Q: What does r²SCAN give for V₂NaO₅ [#59]?
A: The highest spin moment of any atom is 0.391 μ_B.

Task: estimate the MACE-MPA-0 (machine-learned potential) result for TaSiC₂ [#186].
Answer: modulus of rigidity (Hill average) 49.43 GPa, E_Hill 134.9 GPa, C11 244.8 GPa, C12 108.1 GPa, C13 139.3 GPa and C33 225.2 GPa